Simulation summary

Compound & Symmetry & System & Functional & Result \\
\hline
tetragonal Sr$_{2}$MnS$_{4}$ & I4/mmm & - & PET-OMat-S (machine-learned potential) & lowest zone-centre optic mode frequency (negative when imaginary) -49.96 cm-1 \\
trigonal Co$_{2}$NiSi$_{6}$ & P$\bar{3}$m1 & under biaxial strain of -1% in the (0001) plane & DFT (PBEsol) & D(E) averaged from about 0.2 eV below to about 0.2 eV above E$_{F}$ 0.214 states/eV per atom; strain-induced change in total energy 3.177 meV per atom; average in-plane stress (σ$_{xx}$ + σ$_{yy}$)/2 (tensile > 0) -4.188 GPa \\
GaAl3S6 & Cm & - & HSE06@PBE & calculated electronic band gap 2.65 eV \\
cubic ordered Hf$_{0.75}$Ti$_{0.25}$N & Pm$\bar{3}$m & - & DFT (r2SCAN) & bulk modulus K 290 GPa \\
Ni & I4/mmm & at 8 GPa & DFT (LDA) & volumetric change -2.988 % \\
tetragonal Na$_{5}$Sr$_{2}$As$_{3}$ & I4/mmm & - & DFT (PBE) & formation energy per atom -0.59 eV atom⁻¹ \\
double perovskite Sr$_{2}$AlSbO$_{6}$ & - & ε_[110] = +1.5%, uniaxial & DFT (PBE) & density 5.697 g/cm^3; nearest-neighbor distance averaged over all atoms 2.110 angstrom; shortest O nearest-neighbour distance 1.916 angstrom; longest center-to-vertex distance in the O coordination polyhedron 2.004 angstrom; mean transverse strain ε$_{trans}$ -0.315 % \\
GeCo & Pm-3m & - & DFT (PBE) & mean atomic volume 12.6 Å³/atom \\